Task: estimate the PBEsol ΔSCF on HSE06 geometries result for an Al atom (bonded to 4 O at 1.76 to 1.81 Å; 3.1 Å from the defect's centre; 1.2 Å into the amorphous Al2O3 from the interface) at an O vacancy (charge 0; 2.0 Å into the amorphous Al2O3 from the interface) in a stack of amorphous Al$_2$O$_3$ film on amorphous InGaZnO$_4$ (remark: atoms' shifts narrowly missed their lab check; one small model of the interface; includes a wider rearrangement of the stack; the frozen core made Al's shifts 12% off in test molecules).
Answer: final-state contribution to the Al 2p core-level shift relative to the same atom without the defect -0.03 eV

Task: estimate the PBEsol ΔSCF on HSE06 geometries result for an Al atom (bonded to 4 O at 1.70 to 1.80 Å; 2.3 Å from the defect's centre; at the interface) at interstitial H (charge +1; 1.5 Å into the amorphous SiO2 from the interface) in a stack of amorphous Al$_2$O$_3$ film on amorphous SiO$_2$ (remark: atoms' shifts narrowly missed their lab check; one small model of the interface; includes a wider rearrangement of the stack; the frozen core made Al's shifts 12% off in test molecules).
Answer: final-state contribution to the Al 2p core-level shift relative to the same atom without the defect 0.06 eV